crystal & system & theory & remark & C_Q(²H) [MHz] & EFG asymmetry parameter η \\
\hline
amorphous InGaZnO4 & H atom (neighbours Ga at 1.77 Å (which has 3 O), In at 2.06 Å (5 O), In at 2.07 Å (5 O); nearest O at 2.44 and 2.69 Å; H at 2.27 Å) at an O vacancy holding two H (charge 0; as two H on metals; the missing O was bonded to 3 In and 1 Ga; nearest metals Ga at 1.7 Å, In at 2.1 Å, In at 2.3 Å, In at 2.6 Å and Zn at 3.4 Å) & r²SCAN & such values missed their lab check, which had only other elements; a learned potential made the glass; the sign means little, as η is near 1 & 0.036 & 0.91 \\